With r2SCAN+rVV10, we obtain for an individual Na atom on the (100) surface of Rh (remark: the program warned about an electronic state) a nearest-neighbour distance to Rh at the saddle point for the most facile hop of 2.85 Å, a vertical distance above the clean surface's outermost atom at the saddle of the minimum-barrier hop of 2.49 Å, a Bader charge at the saddle point of the lowest-barrier hop of 0.85 e and a magnitude of the adatom's Hirshfeld magnetic moment (spin only) at the easiest hop's transition state of 0.00 Bohr magnetons.